Computed values

formula; symmetry; case; theory; remark; principal ²⁷Al hyperfine coupling of smallest magnitude [MHz]; principal ²⁷Al hyperfine coupling of second-largest magnitude [MHz]; largest-magnitude principal component of A(²⁷Al) [MHz]
alpha-Al₂O₃; R3̄c; defect pair of a Ge atom occupying an Al lattice site and a vacancy on the Al sublattice (Ge_Al–V_Al), charge +1, spin 3/2, about C3 symmetry, nucleus: Al with 6 O at 1.84 to 1.99 Å, 1.87 Å from the atom with the most spin, mean of 3 alike; HSE; "a state with opposed spins is lower; the ground state is unsure; the isotropic part lacks core polarization"; -5.70; -6.79; -7.20
wurtzite AlN; P6₃mc; Ge atom occupying a N lattice site (Ge_N), charge +2, spin 3/2, about C3v symmetry, nucleus: Al with 4 N at 1.86 to 1.90 Å, 4.9 Å from the atom with the most spin, mean of 6 alike; HSE; the isotropic part lacks core polarization; 1.92; 1.98; 3.72